ScTi₂VO₆ (R3, rhombohedral), R3 ordering, 25% unlike pairs by DFT (PBEsol) (remark: doubtful) -> configurational energy relative to the ordered R3 structure containing 100% unlike pairs -7.072 meV/atom
FeBi₂PbO₆ (R3, rhombohedral), R3 ordering, 42% unlike pairs by optPBE-vdW (remark: doubtful: it includes the strain energy of another functional's geometry) -> configurational energy relative to the ordered R3 structure containing 100% unlike pairs -17.91 meV/atom